Simulation summary

Compound	Case	Functional	Remark	Mean bond distance of the stretching bonds [angstrom]	Cartesian force constant of the bonded pair projected onto the bond axis [eV/Å²]
α-cristobalite SiO2(101) with 4.9 single silanols per nm²	band of the Mo-N stretch of N bonded to two C and Mo (3 modes per cell) at the reacting site after the step O-H* + Mo(NMe2)4 → O-Mo(NMe2)3* + HNMe2, 1.6 nm² cell	r2SCAN+rVV10	the product may have lower forms	1.935	18.3